Calculated properties

With HSE06@PBE, we obtain for ordered In0.5Ga0.5Se [P-6m2, hexagonal] a calculated lowest direct bandgap of 1.065 eV.